Calculated properties

| crystal | case | method | result |
|---|---|---|---|
| SiH2I adsorbate on a CoSi(100) slab with Co/Si termination and 1.9 preadsorbed C5H5 per nm² | supercell area of 1.56 nm² | rev-vdW-DF2 | d(Si_ads–Co_surf), shortest 2.22 Å; shortest Si(adsorbate)–Si(surface) bond length 2.72 Å; d(H_ads–Co_surf), shortest 1.58 Å; d(I_ads–Co_surf), shortest 2.72 Å; maximum Si–H bond distance in the adsorbate 1.79 Å; Si–I bond distance in the adsorbate 2.67 Å |
| SiH2CH3 on the Si-terminated CoSi2(111) surface bearing 0.7 1,4-diisopropyl-1,4-diazabutadiene ligands per nm² | 1.49 nm² cell, iPr-dad: 1,4-diisopropyl-1,4-diazabutadiene | rev-vdW-DF2 | d(Si_ads–Co_surf), shortest 2.38 Å; shortest Si(adsorbate)–Si(surface) bond length 2.89 Å; C–H bond distance in the adsorbate 1.10 Å; C–Si bond distance in the adsorbate 1.90 Å; Si–H bond distance in the adsorbate 1.51 Å |